DFT results

At the ωB97M-V/SMD//B3LYP-D4 level, the intermediate in the aqueous cleavage of the Ge-O bond of Ge(GeH3)3-OGeH3 (a cluster model of germanium's native oxide) by HF2⁻ (3 further explicit waters, etchant at 1 mol/L, associative path; at this point: adduct) shows a Ge–O(leaving group) Wiberg bond index of 0.53, a q_IAO(central Ge) of 0.43 e, a leaving O atom charge (IAO) of -0.86 e and a WBI(Ge–F, new bond) of 0.16.
At the PBEsol on HSE06 geometries level, the Sc_Mg–F_O pair in MgO (magnesium monoxide) [No. 225] (charge 0, spin 1, about Cs symmetry, nucleus: O with 6 Mg at 2.10 to 2.14 Å, 3.59 Å from the atom with the most spin, mean of 2 alike) (remark: the ground state is unsure; not a gapped ground state in this method) shows a ¹⁷O isotropic hyperfine coupling constant of -21.1 MHz, an electron–nuclear dipolar coupling constant T for ¹⁷O (A∥ = A_iso + 2T) of -0.78 MHz, a quadrupolar coupling constant χ of oxygen-17 of 0.36 MHz and a net unpaired spin inside the atomic Voronoi polyhedron of 0.019 electrons.